DFT results

r2SCAN meta-GGA gives La8Ag2Al (C2/m) an elastic constant (C11) of 64.7 GPa, an elastic constant (C12) of 24.7 GPa, an elastic constant (C13) of 20.7 GPa, an elastic constant (C22) of 58.4 GPa, an elastic constant (C23) of 29.7 GPa and an elastic constant (C33) of 66.4 GPa.

r2SCAN+rVV10 gives C10H24Cl4CuN4S2 (P-1) an elastic constant (C24) of -25.7 GPa, an elastic constant (C25) of 0.9 GPa, an elastic constant (C26) of -3.9 GPa, an elastic constant (C34) of 0.0 GPa, an elastic constant (C35) of -1.7 GPa and an elastic constant (C36) of -1.1 GPa.

r2SCAN meta-GGA gives Sc5Co4Ir (P4/mmm) an elastic constant (C11) of 220 GPa, an elastic constant (C12) of 65.6 GPa, an elastic constant (C13) of 57.7 GPa, an elastic constant (C33) of 221 GPa, an elastic constant (C44) of 60.8 GPa and an elastic constant (C66) of 76.8 GPa.

r2SCAN+rVV10 predicts that SnSr4Se5 (I4, #79) has an elastic constant (C11) of 101 GPa, an elastic constant (C12) of 24.4 GPa, an elastic constant (C13) of 12.8 GPa, an elastic constant (C33) of 102 GPa, an elastic constant (C44) of 18.6 GPa and an elastic constant (C66) of 30.1 GPa.